amorphous SiO2 with 4.1 OH per nm², reaction O-H* + Hf(NMe2)4 → O-Hf(NMe2)3* + HNMe2 (Hf(NMe2)4 = tetrakis(dimethylamido)hafnium) at a full inhibitor layer of (3-aminopropyl)triethoxysilane (bound by APTES + H* → SiC7H18NO2* + C2H6O; 1.4 per nm²), 1.45 nm² cell by r²SCAN+rVV10 (remark: not checked against measurements; from a constrained structure, not a true saddle; one patch of a glass that a learned potential made; the slab has a lower form) → E_TS − E(separated reactants) -0.42 eV, E_a from the adsorbed state 0.32 eV